Calculated properties

gaseous Ga(OiPr), name: isopropoxogallium | binary-encounter-Bethe (BEB) theory on G0W0 levels//ωB97X-D3(BJ) (remark: not checked against measurements) | electron-impact ionisation rate coefficient for Maxwellian electrons at kT = 2 eV: 3.8e-16 m³/s | electron-impact ionisation rate coefficient for Maxwellian electrons at kT = 3 eV: 3e-15 m³/s | electron-impact ionisation rate coefficient for Maxwellian electrons at kT = 5 eV: 1.9e-14 m³/s | electron-impact ionisation rate coefficient for Maxwellian electrons at kT = 10 eV: 9.6e-14 m³/s
gaseous Co(CO)4, name: tetracarbonylcobalt | binary-encounter-Bethe (BEB) theory on G0W0 levels//ωB97X-D3(BJ) (remark: not checked against measurements) | electron-impact ionisation rate coefficient for Maxwellian electrons at kT = 2 eV: 4.1e-16 m³/s | electron-impact ionisation rate coefficient for Maxwellian electrons at kT = 3 eV: 2.6e-15 m³/s | electron-impact ionisation rate coefficient for Maxwellian electrons at kT = 5 eV: 1.6e-14 m³/s | electron-impact ionisation rate coefficient for Maxwellian electrons at kT = 10 eV: 8.7e-14 m³/s
gaseous MoCp(OMe), name: (cyclopentadienyl)(methoxo)molybdenum | binary-encounter-Bethe (BEB) theory on G0W0 levels//ωB97X-D3(BJ) (remark: not checked against measurements) | electron-impact ionisation rate coefficient for Maxwellian electrons at kT = 2 eV: 2.5e-15 m³/s | electron-impact ionisation rate coefficient for Maxwellian electrons at kT = 3 eV: 1.2e-14 m³/s | electron-impact ionisation rate coefficient for Maxwellian electrons at kT = 5 eV: 5.1e-14 m³/s | electron-impact ionisation rate coefficient for Maxwellian electrons at kT = 10 eV: 2e-13 m³/s
gaseous TaHF4, name: tetrafluorohydridotantalum | binary-encounter-Bethe (BEB) theory on G0W0 levels//ωB97X-D3(BJ) (remark: not checked against measurements) | electron-impact ionisation rate coefficient for Maxwellian electrons at kT = 2 eV: 3.2e-17 m³/s | electron-impact ionisation rate coefficient for Maxwellian electrons at kT = 3 eV: 4.9e-16 m³/s | electron-impact ionisation rate coefficient for Maxwellian electrons at kT = 5 eV: 5.2e-15 m³/s | electron-impact ionisation rate coefficient for Maxwellian electrons at kT = 10 eV: 3.9e-14 m³/s
gaseous Zn(SH), name: (sulfanyl)zinc | binary-encounter-Bethe (BEB) theory on G0W0 levels//ωB97X-D3(BJ) (remark: not checked against measurements) | electron-impact ionisation rate coefficient for Maxwellian electrons at kT = 2 eV: 5.3e-16 m³/s | electron-impact ionisation rate coefficient for Maxwellian electrons at kT = 3 eV: 3.3e-15 m³/s | electron-impact ionisation rate coefficient for Maxwellian electrons at kT = 5 eV: 1.7e-14 m³/s | electron-impact ionisation rate coefficient for Maxwellian electrons at kT = 10 eV: 6.9e-14 m³/s
gaseous n-C4H10, name: butane | binary-encounter-Bethe (BEB) theory on G0W0 levels//ωB97X-D3(BJ) (remark: not checked against measurements) | electron-impact ionisation rate coefficient for Maxwellian electrons at kT = 2 eV: 1.5e-16 m³/s | electron-impact ionisation rate coefficient for Maxwellian electrons at kT = 3 eV: 1.7e-15 m³/s | electron-impact ionisation rate coefficient for Maxwellian electrons at kT = 5 eV: 1.3e-14 m³/s | electron-impact ionisation rate coefficient for Maxwellian electrons at kT = 10 eV: 7.8e-14 m³/s
gaseous AlMeCl, name: chloro(methyl)aluminium | binary-encounter-Bethe (BEB) theory on G0W0 levels//ωB97X-D3(BJ) (remark: not checked against measurements) | electron-impact ionisation rate coefficient for Maxwellian electrons at kT = 2 eV: 4.5e-16 m³/s | electron-impact ionisation rate coefficient for Maxwellian electrons at kT = 3 eV: 3e-15 m³/s | electron-impact ionisation rate coefficient for Maxwellian electrons at kT = 5 eV: 1.7e-14 m³/s | electron-impact ionisation rate coefficient for Maxwellian electrons at kT = 10 eV: 8.2e-14 m³/s
gaseous TeCl4, name: tellurium tetrachloride | binary-encounter-Bethe (BEB) theory on G0W0 levels//ωB97X-D3(BJ) (remark: not checked against measurements) | electron-impact ionisation rate coefficient for Maxwellian electrons at kT = 2 eV: 3.9e-16 m³/s | electron-impact ionisation rate coefficient for Maxwellian electrons at kT = 3 eV: 3.7e-15 m³/s | electron-impact ionisation rate coefficient for Maxwellian electrons at kT = 5 eV: 2.6e-14 m³/s | electron-impact ionisation rate coefficient for Maxwellian electrons at kT = 10 eV: 1.3e-13 m³/s
gaseous c-C4H2F6, name: 1,1,2,2,3,3-hexafluorocyclobutane | binary-encounter-Bethe (BEB) theory on G0W0 levels//ωB97X-D3(BJ) (remark: not checked against measurements) | electron-impact ionisation rate coefficient for Maxwellian electrons at kT = 2 eV: 4.2e-17 m³/s | electron-impact ionisation rate coefficient for Maxwellian electrons at kT = 3 eV: 6.3e-16 m³/s | electron-impact ionisation rate coefficient for Maxwellian electrons at kT = 5 eV: 7e-15 m³/s | electron-impact ionisation rate coefficient for Maxwellian electrons at kT = 10 eV: 5.6e-14 m³/s
gaseous GaMe(OtBu), name: (tert-butoxo)(methyl)gallium | binary-encounter-Bethe (BEB) theory on G0W0 levels//ωB97X-D3(BJ) (remark: not checked against measurements) | electron-impact ionisation rate coefficient for Maxwellian electrons at kT = 2 eV: 6.3e-16 m³/s | electron-impact ionisation rate coefficient for Maxwellian electrons at kT = 3 eV: 4.4e-15 m³/s | electron-impact ionisation rate coefficient for Maxwellian electrons at kT = 5 eV: 2.7e-14 m³/s | electron-impact ionisation rate coefficient for Maxwellian electrons at kT = 10 eV: 1.4e-13 m³/s
gaseous Mo(CO)(NH3), name: ammine(carbonyl)molybdenum | binary-encounter-Bethe (BEB) theory on G0W0 levels//ωB97X-D3(BJ) (remark: not checked against measurements) | electron-impact ionisation rate coefficient for Maxwellian electrons at kT = 2 eV: 3.3e-15 m³/s | electron-impact ionisation rate coefficient for Maxwellian electrons at kT = 3 eV: 1.3e-14 m³/s | electron-impact ionisation rate coefficient for Maxwellian electrons at kT = 5 eV: 4.6e-14 m³/s | electron-impact ionisation rate coefficient for Maxwellian electrons at kT = 10 eV: 1.5e-13 m³/s
gaseous Ta(tBu)Cl4, name: (tert-butyl)tetrachlorotantalum | binary-encounter-Bethe (BEB) theory on G0W0 levels//ωB97X-D3(BJ) (remark: not checked against measurements) | electron-impact ionisation rate coefficient for Maxwellian electrons at kT = 2 eV: 5.5e-16 m³/s | electron-impact ionisation rate coefficient for Maxwellian electrons at kT = 3 eV: 5.4e-15 m³/s | electron-impact ionisation rate coefficient for Maxwellian electrons at kT = 5 eV: 3.9e-14 m³/s | electron-impact ionisation rate coefficient for Maxwellian electrons at kT = 10 eV: 2.1e-13 m³/s
gaseous Si(allyl)F3, name: (allyl)trifluorosilane | binary-encounter-Bethe (BEB) theory on G0W0 levels//ωB97X-D3(BJ) (remark: not checked against measurements) | electron-impact ionisation rate coefficient for Maxwellian electrons at kT = 2 eV: 1.4e-16 m³/s | electron-impact ionisation rate coefficient for Maxwellian electrons at kT = 3 eV: 1.4e-15 m³/s | electron-impact ionisation rate coefficient for Maxwellian electrons at kT = 5 eV: 1.1e-14 m³/s | electron-impact ionisation rate coefficient for Maxwellian electrons at kT = 10 eV: 7e-14 m³/s
gaseous Ti(NH3), name: amminetitanium | binary-encounter-Bethe (BEB) theory on G0W0 levels//ωB97X-D3(BJ) (remark: not checked against measurements) | electron-impact ionisation rate coefficient for Maxwellian electrons at kT = 2 eV: 5.3e-15 m³/s | electron-impact ionisation rate coefficient for Maxwellian electrons at kT = 3 eV: 1.7e-14 m³/s | electron-impact ionisation rate coefficient for Maxwellian electrons at kT = 5 eV: 5e-14 m³/s | electron-impact ionisation rate coefficient for Maxwellian electrons at kT = 10 eV: 1.3e-13 m³/s
gaseous ZnMeBr, name: bromo(methyl)zinc | binary-encounter-Bethe (BEB) theory on G0W0 levels//ωB97X-D3(BJ) (remark: not checked against measurements) | electron-impact ionisation rate coefficient for Maxwellian electrons at kT = 2 eV: 3e-16 m³/s | electron-impact ionisation rate coefficient for Maxwellian electrons at kT = 3 eV: 2.5e-15 m³/s | electron-impact ionisation rate coefficient for Maxwellian electrons at kT = 5 eV: 1.6e-14 m³/s | electron-impact ionisation rate coefficient for Maxwellian electrons at kT = 10 eV: 7.8e-14 m³/s
gaseous H2S, name: hydrogen sulfide | binary-encounter-Bethe (BEB) theory on G0W0 levels//ωB97X-D3(BJ) (remark: not checked against measurements) | electron-impact ionisation rate coefficient for Maxwellian electrons at kT = 2 eV: 1.4e-16 m³/s | electron-impact ionisation rate coefficient for Maxwellian electrons at kT = 3 eV: 1.1e-15 m³/s | electron-impact ionisation rate coefficient for Maxwellian electrons at kT = 5 eV: 7.3e-15 m³/s | electron-impact ionisation rate coefficient for Maxwellian electrons at kT = 10 eV: 3.6e-14 m³/s
gaseous ScCp2(SH), name: bis(cyclopentadienyl)(sulfanyl)scandium | binary-encounter-Bethe (BEB) theory on G0W0 levels//ωB97X-D3(BJ) (remark: not checked against measurements) | electron-impact ionisation rate coefficient for Maxwellian electrons at kT = 2 eV: 1.6e-15 m³/s | electron-impact ionisation rate coefficient for Maxwellian electrons at kT = 3 eV: 1e-14 m³/s | electron-impact ionisation rate coefficient for Maxwellian electrons at kT = 5 eV: 5.6e-14 m³/s | electron-impact ionisation rate coefficient for Maxwellian electrons at kT = 10 eV: 2.5e-13 m³/s
gaseous SnCl3Br, name: bromotrichlorotin | binary-encounter-Bethe (BEB) theory on G0W0 levels//ωB97X-D3(BJ) (remark: not checked against measurements) | electron-impact ionisation rate coefficient for Maxwellian electrons at kT = 2 eV: 2.9e-16 m³/s | electron-impact ionisation rate coefficient for Maxwellian electrons at kT = 3 eV: 3e-15 m³/s | electron-impact ionisation rate coefficient for Maxwellian electrons at kT = 5 eV: 2.3e-14 m³/s | electron-impact ionisation rate coefficient for Maxwellian electrons at kT = 10 eV: 1.2e-13 m³/s
gaseous SbS, name: antimony monosulfide | binary-encounter-Bethe (BEB) theory on G0W0 levels//ωB97X-D3(BJ) (remark: not checked against measurements) | electron-impact ionisation rate coefficient for Maxwellian electrons at kT = 2 eV: 8.1e-16 m³/s | electron-impact ionisation rate coefficient for Maxwellian electrons at kT = 3 eV: 4.8e-15 m³/s | electron-impact ionisation rate coefficient for Maxwellian electrons at kT = 5 eV: 2.3e-14 m³/s | electron-impact ionisation rate coefficient for Maxwellian electrons at kT = 10 eV: 9.2e-14 m³/s
gaseous NBr2, name: nitrogen dibromide | binary-encounter-Bethe (BEB) theory on G0W0 levels//ωB97X-D3(BJ) (remark: not checked against measurements) | electron-impact ionisation rate coefficient for Maxwellian electrons at kT = 2 eV: 2.8e-16 m³/s | electron-impact ionisation rate coefficient for Maxwellian electrons at kT = 3 eV: 2.4e-15 m³/s | electron-impact ionisation rate coefficient for Maxwellian electrons at kT = 5 eV: 1.5e-14 m³/s | electron-impact ionisation rate coefficient for Maxwellian electrons at kT = 10 eV: 7.7e-14 m³/s
gaseous Sc(vinyl)Cl2, name: dichloro(vinyl)scandium | binary-encounter-Bethe (BEB) theory on G0W0 levels//ωB97X-D3(BJ) (remark: not checked against measurements) | electron-impact ionisation rate coefficient for Maxwellian electrons at kT = 2 eV: 3.6e-16 m³/s | electron-impact ionisation rate coefficient for Maxwellian electrons at kT = 3 eV: 3.3e-15 m³/s | electron-impact ionisation rate coefficient for Maxwellian electrons at kT = 5 eV: 2.2e-14 m³/s | electron-impact ionisation rate coefficient for Maxwellian electrons at kT = 10 eV: 1.1e-13 m³/s
gaseous YCl2(OSiMe3), name: dichloro(trimethylsiloxo)yttrium | binary-encounter-Bethe (BEB) theory on Hartree-Fock orbitals with an ωB97M-V threshold (remark: not checked against measurements) | electron-impact ionisation rate coefficient for Maxwellian electrons at kT = 2 eV: 4.2e-16 m³/s | electron-impact ionisation rate coefficient for Maxwellian electrons at kT = 3 eV: 3.9e-15 m³/s | electron-impact ionisation rate coefficient for Maxwellian electrons at kT = 5 eV: 2.9e-14 m³/s | electron-impact ionisation rate coefficient for Maxwellian electrons at kT = 10 eV: 1.6e-13 m³/s
gaseous FeI3, name: iron triiodide | binary-encounter-Bethe (BEB) theory on G0W0 levels//ωB97X-D3(BJ) (remark: not checked against measurements) | electron-impact ionisation rate coefficient for Maxwellian electrons at kT = 2 eV: 9.9e-16 m³/s | electron-impact ionisation rate coefficient for Maxwellian electrons at kT = 3 eV: 7.2e-15 m³/s | electron-impact ionisation rate coefficient for Maxwellian electrons at kT = 5 eV: 4e-14 m³/s | electron-impact ionisation rate coefficient for Maxwellian electrons at kT = 10 eV: 1.7e-13 m³/s
gaseous La(NEtMe)2(OH), name: bis(ethylmethylamido)(hydroxo)lanthanum | binary-encounter-Bethe (BEB) theory on G0W0 levels//ωB97X-D3(BJ) (remark: not checked against measurements) | electron-impact ionisation rate coefficient for Maxwellian electrons at kT = 2 eV: 1.7e-15 m³/s | electron-impact ionisation rate coefficient for Maxwellian electrons at kT = 3 eV: 1e-14 m³/s | electron-impact ionisation rate coefficient for Maxwellian electrons at kT = 5 eV: 5.3e-14 m³/s | electron-impact ionisation rate coefficient for Maxwellian electrons at kT = 10 eV: 2.4e-13 m³/s
gaseous Hf(NMe2)3(OMe), name: tris(dimethylamido)(methoxo)hafnium | binary-encounter-Bethe (BEB) theory on G0W0 levels//ωB97X-D3(BJ) (remark: not checked against measurements) | electron-impact ionisation rate coefficient for Maxwellian electrons at kT = 2 eV: 1.5e-15 m³/s | electron-impact ionisation rate coefficient for Maxwellian electrons at kT = 3 eV: 9.6e-15 m³/s | electron-impact ionisation rate coefficient for Maxwellian electrons at kT = 5 eV: 5.5e-14 m³/s | electron-impact ionisation rate coefficient for Maxwellian electrons at kT = 10 eV: 2.6e-13 m³/s
gaseous TePhCl, name: chloro(phenyl)tellurium | binary-encounter-Bethe (BEB) theory on G0W0 levels//ωB97X-D3(BJ) (remark: not checked against measurements) | electron-impact ionisation rate coefficient for Maxwellian electrons at kT = 2 eV: 1.1e-15 m³/s | electron-impact ionisation rate coefficient for Maxwellian electrons at kT = 3 eV: 7.3e-15 m³/s | electron-impact ionisation rate coefficient for Maxwellian electrons at kT = 5 eV: 4e-14 m³/s | electron-impact ionisation rate coefficient for Maxwellian electrons at kT = 10 eV: 1.8e-13 m³/s
gaseous V(NH2)2, name: diamidovanadium | binary-encounter-Bethe (BEB) theory on G0W0 levels//ωB97X-D3(BJ) (remark: not checked against measurements) | electron-impact ionisation rate coefficient for Maxwellian electrons at kT = 2 eV: 7.2e-16 m³/s | electron-impact ionisation rate coefficient for Maxwellian electrons at kT = 3 eV: 4.2e-15 m³/s | electron-impact ionisation rate coefficient for Maxwellian electrons at kT = 5 eV: 2.1e-14 m³/s | electron-impact ionisation rate coefficient for Maxwellian electrons at kT = 10 eV: 8.7e-14 m³/s
gaseous WF3Cl2, name: dichlorotrifluorotungsten | binary-encounter-Bethe (BEB) theory on G0W0 levels//ωB97X-D3(BJ) (remark: not checked against measurements) | electron-impact ionisation rate coefficient for Maxwellian electrons at kT = 2 eV: 1.8e-16 m³/s | electron-impact ionisation rate coefficient for Maxwellian electrons at kT = 3 eV: 1.8e-15 m³/s | electron-impact ionisation rate coefficient for Maxwellian electrons at kT = 5 eV: 1.4e-14 m³/s | electron-impact ionisation rate coefficient for Maxwellian electrons at kT = 10 eV: 8.2e-14 m³/s
gaseous AlCl(NCO), name: chloro(isocyanato)aluminium | binary-encounter-Bethe (BEB) theory on G0W0 levels//ωB97X-D3(BJ) (remark: not checked against measurements) | electron-impact ionisation rate coefficient for Maxwellian electrons at kT = 2 eV: 2.7e-16 m³/s | electron-impact ionisation rate coefficient for Maxwellian electrons at kT = 3 eV: 2.2e-15 m³/s | electron-impact ionisation rate coefficient for Maxwellian electrons at kT = 5 eV: 1.4e-14 m³/s | electron-impact ionisation rate coefficient for Maxwellian electrons at kT = 10 eV: 7.5e-14 m³/s
gaseous ZrH, name: zirconium monohydride | binary-encounter-Bethe (BEB) theory on G0W0 levels//ωB97X-D3(BJ) (remark: not checked against measurements; a ground state's spin is unsure) | electron-impact ionisation rate coefficient for Maxwellian electrons at kT = 2 eV: 2.2e-15 m³/s | electron-impact ionisation rate coefficient for Maxwellian electrons at kT = 3 eV: 9.3e-15 m³/s | electron-impact ionisation rate coefficient for Maxwellian electrons at kT = 5 eV: 3.3e-14 m³/s | electron-impact ionisation rate coefficient for Maxwellian electrons at kT = 10 eV: 1e-13 m³/s
gaseous RuO2(OH)2, name: dihydroxodioxoruthenium | binary-encounter-Bethe (BEB) theory on G0W0 levels//ωB97X-D3(BJ) (remark: not checked against measurements) | electron-impact ionisation rate coefficient for Maxwellian electrons at kT = 2 eV: 1.4e-16 m³/s | electron-impact ionisation rate coefficient for Maxwellian electrons at kT = 3 eV: 1.4e-15 m³/s | electron-impact ionisation rate coefficient for Maxwellian electrons at kT = 5 eV: 1.1e-14 m³/s | electron-impact ionisation rate coefficient for Maxwellian electrons at kT = 10 eV: 6.7e-14 m³/s
gaseous Si(OEt)2, name: diethoxosilicon | binary-encounter-Bethe (BEB) theory on G0W0 levels//ωB97X-D3(BJ) (remark: not checked against measurements) | electron-impact ionisation rate coefficient for Maxwellian electrons at kT = 2 eV: 4.1e-16 m³/s | electron-impact ionisation rate coefficient for Maxwellian electrons at kT = 3 eV: 3.4e-15 m³/s | electron-impact ionisation rate coefficient for Maxwellian electrons at kT = 5 eV: 2.3e-14 m³/s | electron-impact ionisation rate coefficient for Maxwellian electrons at kT = 10 eV: 1.2e-13 m³/s